Simulation summary

According to DFT-PBEsol, the scandium tantalum niobium oxide Sc2TaNbO8 [C2] (remark: doubtful) has a reciprocal of the direction-averaged inverse hole effective mass of 2.191 mₑ.
According to DFT-PBE, the gallium aluminum nitride GaAl2N3 [Cm] (uniaxially strained by -3.6% along [100], zero transverse strain) has a reciprocal of the direction-averaged inverse hole effective mass of 0.638 mₑ, an E(ε) − E(0) of 15.91 meV/atom and a uniaxial stress (tension positive) of -12.92 GPa.
At the GFN1-xTB (tight binding) level, ordered WS0.75Se1.25 [P3m1] (ε_biax = -2% in the (0001) plane) (remark: doubtful: it relaxed to a cell whose proportions differ from the given one's by over 8%) shows a reciprocal of the direction-averaged inverse hole effective mass of 1.233 mₑ, an E(ε) − E(0) of 10.26 meV/atom and an average in-plane normal stress (+ tensile, − compressive) of -4.690 GPa.
At the DFT-PBE level, TiSiO4 (titanium orthosilicate) [P-6m2] (remark: doubtful) shows a reciprocal of the direction-averaged inverse hole effective mass of 1.707 mₑ.
At the DFT (LDA) level, MoAsBr [R3m] shows a reciprocal of the direction-averaged inverse hole effective mass of 1.064 mₑ, a Voigt–Reuss–Hill shear modulus of 39.73 GPa, an isotropic Young's modulus in the Voigt–Reuss–Hill (VRH) scheme of 97.58 GPa, a C11 of 173.4 GPa and a C12 of 40.50 GPa.
According to GLLB-SC, Cs4TiSnCl12 [P4/mmm] (remark: doubtful) has a reciprocal of the direction-averaged inverse hole effective mass of 2.433 mₑ.
At the DFT-PBEsol level, Li2CaSiO4 [P3121] (+2.4% uniaxial strain along [0001], other dimensions held) (remark: doubtful) shows a reciprocal of the direction-averaged inverse hole effective mass of 4.360 mₑ.
At the DFT-PBEsol level, ordered Ta0.75Nb0.25N [C2] (sheared by +2.25% between the [010] and [100] axes) shows a reciprocal of the direction-averaged inverse hole effective mass of 0.168 mₑ, an E(ε) − E(0) of 4.112 meV/atom and a shear stress component of 5.495 GPa.
According to AM05, Ba2ZrTiO6 [Pmm2] (-1.5% biaxial strain in the (001) plane) (remark: doubtful) has a reciprocal of the direction-averaged inverse hole effective mass of 1.317 mₑ.
At the DFT-PBEsol level, ScLaSi2O7 [C2] (remark: doubtful) shows a reciprocal of the direction-averaged inverse hole effective mass of 1.984 mₑ.
At the PBE+D3(BJ) level, Sn4Se5S3 [Cm] (+1.5% uniaxial strain along [001]) (remark: doubtful) shows a reciprocal of the direction-averaged inverse hole effective mass of 1.041 mₑ.
At the DFT-PBE level, the zinc gallium oxide Zn3Ga2O6 [R3m] (sheared by +4.5% between the [11-20] and [1-100] axes) shows a reciprocal of the direction-averaged inverse hole effective mass of 0.942 mₑ, an E(ε) − E(0) of 2.858 meV/atom and a shear stress component of 1.735 GPa.
At the GLLB-SC level, the scandium thallium sulfide ScTlS2 [P6_3/mmc] shows a reciprocal of the direction-averaged inverse hole effective mass of 0.385 mₑ.
At the PBE+D3(BJ) level, Ga4TeSe2S [P3m1] shows a reciprocal of the direction-averaged inverse hole effective mass of 0.272 mₑ, a Voigt–Reuss–Hill shear modulus of 20.00 GPa, an isotropic Young's modulus in the Voigt–Reuss–Hill (VRH) scheme of 49.32 GPa, a C11 of 89.71 GPa and a C12 of 23.06 GPa.
According to DFT-PBEsol, In2Ga3AsN4 [P1] (remark: doubtful: the gap is so narrow that the bands may be inverted) has a reciprocal of the direction-averaged inverse hole effective mass of 0.077 mₑ.
At the DFT-PBE level, cubic perovskite cesium cadmium fluoride (remark: doubtful) shows a reciprocal of the direction-averaged inverse hole effective mass of 1.038 mₑ.